crystal, space group, theory, mixing enthalpy with respect to P213 IrBiSe and P213 IrBiS [meV per atom]
monoclinic Ir₂Bi₂SeS, P2₁, vdW-DF3-opt1, 8.819